First-principles data

tetragonal ZrPd2Zn3 (space group No. 99) by DFT-r2SCAN -> heat of formation -0.45 eV per atom